DFT results

compound; case; method; remark; smallest-magnitude principal value of the ¹⁷⁷Hf hyperfine tensor [MHz]; ¹⁷⁷Hf principal hyperfine coupling constant (middle by magnitude) [MHz]; ¹⁷⁷Hf A-tensor eigenvalue of largest magnitude [MHz]
m-hafnium(IV) oxide; Ta on the Hf site adjacent to Ba on the Hf site (Ta_Hf–Ba_Hf), charge 0, spin 1/2, about C1 symmetry, nucleus: Hf with 7 O at 2.03 to 2.23 Å, 2.16 Å from the atom with the most spin; HSE06; "this charge is never the stable one; the isotropic part lacks core polarization"; -9.06; -9.41; -10.8